At the PBEsol level, BaNiPb2 [Cmcm] ([100] axis strained uniaxially by +0.5%) shows a calculated electronic band gap of 0.00 eV.
At the HSE06 level, BaPdS2O [Cmcm] shows a N(E) within ~0.2 eV of EF of 0.318 states/eV per atom.